Calculated properties

Pt4 Sb3 Sr2 Zn1 (P-4m2) by DFT (r2SCAN) → absorption of a small sphere in water (400 to 700 nm) 24 μm²/μm³, absorption of a small sphere in water (700 to 1350 nm) 7.8 μm²/μm³
C2 Pu1 W1 (Pnma) by DFT (r2SCAN) → bulk modulus 215 GPa
Cu1 Mg1 O7 V2 (P2/c) by DFT (r2SCAN) → energy above hull 11 meV/atom, cohesive energy 5.49 eV/atom, density 3.69 g/cm³
C18H15BrNO3P (P-1) by r2SCAN+rVV10 shifted to the HSE06 gap → onset of direct absorption at 1 per μm 4.79 eV, computed onset above band gap 0.04 eV, onset of direct absorption at 10 per μm 4.95 eV, direct absorption at 589 nm 0.00 per μm, efficiency of an ideal solar cell 0.5 μm thick by direct absorption 0.0 %
F5 Ga1 In2 (I4mm) by r2SCAN+rVV10 → shear modulus 4.0 GPa, Young's modulus 11.1 GPa, Poisson ratio 0.38, density 4.33 g/cm³, hydrostatic bulk modulus 15.7 GPa, universal anisotropy index 0.07
Bi1 Pd6 Sc1 (P4/mmm) by hybrid DFT (HSE06) → computed band gap with spin-orbit coupling 0.00 eV
Al1 Bi1 Pd2 Zr2 (I-42d) by r2SCAN shifted to the HSE06 gap+SOC → computed onset above band gap 0.25 eV, onset of direct absorption at 10 per μm 1.37 eV, direct absorption at 589 nm 49 per μm, efficiency of an ideal solar cell 0.5 μm thick by direct absorption 18.5 %
Pd7Cu2 (C2/m) by DFT (r2SCAN) → shear modulus 52.5 GPa, Young's modulus 143 GPa, Poisson ratio 0.37, density 11.3 g/cm³, hydrostatic bulk modulus 179 GPa, universal anisotropy index 1.7
Cs2 Pa1 Pu1 S4 (P2/m) by r2SCAN+rVV10 → mean Bader charge (Cs) 0.76 e, mean Bader charge (Pa) 2.13 e, mean Bader charge (Pu) 1.65 e, mean Bader charge (S) -1.32 e
Ca1 F6 Sn2 (P-1) by r2SCAN+rVV10 → electron effective mass 1.10 m_e
Cl6 Li1 Tl2 V1 (C2/m) by r2SCAN+U+rVV10 shifted to the HSE06 gap → refractive index at long wavelengths 1.95, electronic permittivity 3.82, refractive index at 589 nm 2.00, birefringence at long wavelengths 0.034, birefringence at 589 nm 0.041, Abbe number 25
Br1 Ga1 Y1 (P-3m1) by r2SCAN+rVV10 → nearest neighbours (Ga–Ga) 2.45 Å, nearest neighbours (Y–Ga) 2.91 Å, nearest neighbours (Y–Br) 2.94 Å